Crystal & Space group & Functional & Remark & Total magnetic moment per atom [μB/atom] \\
\hline
AuCsTe & Cmcm, orthorhombic & HSEsol & - & 0.0 \\
Be$_2$F$_5$K & C2, monoclinic & DFT-r2SCAN & - & 0.0 \\
HClO & Cc & r²SCAN+D4 & - & 0.0 \\
CoPRu & Pnma, orthorhombic & DFT-r2SCAN & - & 0.6 \\
Na4MnFeO6 & C2 & r²SCAN+U & - & 0.0 \\
K$_5$Mo$_7$O$_{31}$V$_4$ & Amm2, orthorhombic & DFT-r2SCAN & the magnetic order is undecided & 0.0 \\
Li$_2$LuNaP$_2$ & P$\bar{3}$m1, trigonal & DFT-r2SCAN & - & 0.0 \\
B$_4$NaNi$_4$Y & C2, monoclinic & DFT-r2SCAN & - & 0.0 \\